Calculated properties

Task: estimate the r2SCAN+rVV10 result for the clean Ru(0001) surface after uptake of 7.9 Cl atoms/nm² (0.76 nm² slab cell) (remark: from a provisional projection).
Answer: mean Cl-Ru ICOHP (added Cl bonded to 2 Ru) -2.14 eV and mean Cl-Ru bond order ICOBI (added Cl bonded to 2 Ru) 0.32